r²SCAN predicts that a neutral Pd vacancy in Pd2Au [I4/mmm] (27-atom cell) has an average outward displacement of the defect's nearest neighbors of -0.034 angstrom and a maximum host-atom displacement Δr_max of 0.050 angstrom.